DFT results

[RPBE on r²SCAN geometries] Nb2N in P-31m, Mg migration by the vacancy mechanism, on Nb's site, paired with a vacancy of Nb (remark: not checked against measurements): solute-vacancy binding energy (positive if they attract) = 0.07 eV